Ni3Se4 (space group R-3m), on the lattice of Pt3Se4 / TM / DOS within ~0.2 eV of EF: 0.550 states/eV per atom
VPt2Al4 (space group R-3m, No. 166), uniaxially strained by +3% along [1-100] / DFT-HSE06 (remark: not the ground state; doubtful: the result may have an error that comes from the set-up or the analysis) / largest local magnetic moment (spin contribution): 2.481 μ_B
Ti2CoCu (space group I4/mmm) / EAM (force field) / compression modulus: 120 GPa
IrAg6 (space group I4/mmm) / DFT-PBEsol / DOS within ~0.2 eV of EF: 0.594 states/eV per atom
CuAgSb2O4 (space group P1) / MACE-MPA-0 (machine-learned potential) / average volume per atom: 17 A^3/atom
LaAg4Al3 (space group R-3m, No. 166), lattice parameters set to LaPd4Al3 values / DFT-PBEsol / DOS within ~0.2 eV of EF: 0.372 states/eV per atom
RbYO2 (space group P63/mmc, No. 194), at a pressure of 10 GPa / r2SCANh / calculated band gap: 5.3 eV
Rb2TiWN4 (space group I-4, No. 82), (001) in-plane biaxial strain of +2%, no out-of-plane cell relaxation / SCAN+rVV10 / reciprocal of the direction-averaged inverse hole effective mass: 0.682 m0
EuCu4P3 (space group P4/mmm) / DFT-PBEsol / magnetization M: 0.8 μB/atom
Ta2Cr (space group I4/mmm) / DFT-r2SCAN / lattice parameter along the a axis: 3.123 Å / c-axis lattice parameter: 9.728 Å / ρ_calc: 14.48 g cm⁻³ / mean distance to the closest neighbouring atom: 2.670 Å / shortest Ta nearest-neighbour distance: 2.670 Å / longest Ta bond length in the first coordination shell: 3.363 Å
Ir2Cu3Al3 (space group P3m1, No. 156) / PET-OMAD-S (machine-learned potential) / average volume per atom: 14 A^3/atom
SrCaAs4O8 (space group Cm, No. 8) / rev-vdW-DF2 / E_onset (α = 10 μm⁻¹): 3.577 eV / reflectance at 589 nm: 14.24 % / n(589 nm): 2.212 / k (589 nm): 0.000 / n(193 nm): 2.021 / k (193 nm): 1.135